Crystal & Case & Method & Remark & Result \\
\hline
an O vacancy with added H near the interface of amorphous SiO2 on amorphous InGaZnO4 (model 2) & 5.7 Å into the amorphous SiO2 from interface 2 & HISS & one site in one model; one charge is only metastable; the same calculation in HSE06 missed its lab check & (+1/0) charge transition level above the VBM of amorphous InGaZnO$_4$ 4.29 eV; (+1/-1) charge transition level above the VBM of amorphous InGaZnO$_4$ 4.38 eV; (0/-1) charge transition level above the VBM of amorphous InGaZnO$_4$ 4.48 eV \\
N_O near the a-Al$_2$O$_3$/a-InGaZnO$_4$ interface & a-InGaZnO$_4$ side of interface 1, d = 6.5 Å & HISS & one site in one model; a metastable level in HSE06; the glass itself may hold the carrier; includes a wider rearrangement of the stack; its depth differs with its charge; the same calculation in HSE06 missed its lab check & (+2/+1) charge transition level above the VBM of amorphous InGaZnO$_4$ 3.29 eV; (+1/0) charge transition level above the VBM of amorphous InGaZnO$_4$ 3.41 eV \\
an O vacancy with added 2 H near the interface of amorphous HfO2 on amorphous InGaZnO4 & 2.4 Å into the amorphous InGaZnO4 from interface 1 & r²SCAN & one site in one model; one charge is only metastable; the glass itself may hold the carrier; the passivant doesn't stay bonded at the defect; includes a wider rearrangement of the stack; the same calculation in HSE06 missed its lab check & (+4/+2) charge transition level above the VBM of amorphous InGaZnO$_4$ 2.13 eV \\